DFT results

Q: What does r2SCAN meta-GGA give for triclinic FeCo₄Pd₃B₈ (P1)?
A: The D(E) averaged from about 0.4 eV below to about 0.4 eV above EF is 0.356 states/eV per atom.

Task: estimate the optPBE-vdW result for the point defect Ge_B in rhombohedral SrGa₂B₂O₇ (R32) (1/8 substitution).
Answer: total magnetization of the cell 1 μB and highest spin magnetic moment among all atomic sites 0.311 μB

Task: estimate the DFT (PBEsol) result for orthorhombic Mg₂LaPt (Cmcm).
Answer: B0 66 GPa

Q: What does N12 give for the point defect Nᵢ (q = 0) in rhombohedral MgCu₅ (R32) (24-atom host supercell, Mg-rich regime) (remark: doubtful: it includes the strain energy of another functional's geometry)?
A: The energy of formation is 1.48 eV.

Task: estimate the PET-OMat-S (machine-learned potential) result for a neutral Ga vacancy (site 3 of 3) in Ga7Te10 (R32) (34-atom cell, Ga-rich).
Answer: energy of formation 1.51 eV

Q: What does HSE06 hybrid DFT give for the orthorhombic Ti₃Ir₂NiIn₂Al (0 1 0) surface (Amm2) (19.0 Å thick)?
A: The computed band gap is 0.00 eV.

Q: What does HSE06 hybrid DFT give for the point defect Br_Cl (site 1 of 2) in triclinic CaHCl₂ (P1̄) (1/20 substitution)?
A: The computed max. energy gap near EF is 7.108 eV and the computed energy separation between the highest filled and lowest empty states is 7.108 eV.

Task: estimate the PET-MAD-S 1.6 (machine-learned potential) result for cubic Ra₂CaWO₆ (Fm3̄m).
Answer: polycrystalline shear modulus in the Voigt-Reuss-Hill approximation 55.97 GPa, E_Hill 139.2 GPa, elastic stiffness c11 188.2 GPa, elastic stiffness c12 41.59 GPa, elastic stiffness c44 46.67 GPa and Poisson's ratio (Voigt–Reuss–Hill average) 0.244

Q: What does HSEsol give for the AuCd-type MoPt (1 1 0) surface (4.6 Å thick)?
A: The vacuum work function is 4.90 eV.

Task: estimate the r²SCAN+rVV10 result for orthorhombic MnPdPt₃Zn₃ (Pmmm).
Answer: atomic volume 14.1 A^3/atom

Q: What does DFT-LDA give for the orthorhombic GaAl₄PAs₄ (1 0 0) surface (Imm2) (4.0 Å thick)?
A: The conduction band minimum below the vacuum level is 3.72 eV.

Task: estimate the r2SCAN meta-GGA result for the point defect Va_Si (q = 0) in tetragonal CaFeNiSi₂ (I4̄m2) (vs. pure elements, 45 atoms/cell).
Answer: energy of formation 2.39 eV

Q: What does r2SCAN meta-GGA give for a (110) film of MgZrPd₂ (thickness of about 9 Å, with substitution of the outermost Mg by Sn) (remark: doubtful)?
A: The D(E) averaged from about 0.2 eV below to about 0.2 eV above EF is 0.628 states/eV per atom.

Task: estimate the vdW-DF3-opt1 result for the tetragonal Sn₂Si₃C₂Ge₃ (1 0 0) surface (I4̄m2) (7.5 Å thick) (remark: doubtful: the cells may differ in a second way, such as a distortion that only some of them made, so their differences needn't come from the stated change).
Answer: vacuum work function 4.87 eV

Q: What does HSE06 hybrid DFT give for the (11-20) surface of Cs2K2CdP2 (R-3m) (14.4 Å film)?
A: The computed minimum direct energy gap is 1.008 eV.

Q: What does r2SCAN meta-GGA give for the monoclinic In₃GaN₂As₂ (0 1 0) surface (Cm) (5.7 Å thick)?
A: The conduction band minimum below the vacuum level is 4.37 eV.

Q: What does rVV10 give for a sheet of monoclinic InGa₅Se₂S₄ (Cm) (1L) (remark: doubtful)?
A: The conduction band minimum below the vacuum level is 4.63 eV.

Task: estimate the r2SCAN meta-GGA result for the (110) surface of AgCd (Pm-3m) (9.4 Å film).
Answer: avg. NN distance rNN 2.913 Å, vertical distance between the film's topmost and bottommost nuclei 7.572 Å and minimum atomic pair distance r_min 2.906 Å

Task: estimate the HSE06 hybrid DFT result for a (001) film of TiPtAu (about 8 Å thick (on the ordered crystal's own axes), with Cu for the outermost Au).
Answer: computed band gap 0.00 eV

Task: estimate the HSE06 hybrid DFT result for the (11-20) surface of CdGaSbTe (R3m) (6.6 Å film).
Answer: ionization energy 5.34 eV

Task: estimate the SevenNet-l3i5 (machine-learned potential) result for tetragonal GdScSi (I4/mmm).
Answer: atomic volume 23.2 A^3/atom

Q: What does vdW-DF-cx give for rhombohedral Rh₃Sn₄ (R3̄m)?
A: The D(E) averaged from about 0.2 eV below to about 0.2 eV above EF is 0.445 states/eV per atom.

Q: What does optB88-vdW give for the point defect Ti_Nb in CuAu-type NbIr (1/16 substitution)?
A: The D(E) averaged from about 0.4 eV below to about 0.4 eV above EF is 0.859 states/eV per atom.

Q: What does HSE06 hybrid DFT give for orthorhombic Mn₂AlGaGe₂ (Imma)?
A: The magnetic moment per atom is 1.24 μ_B/atom.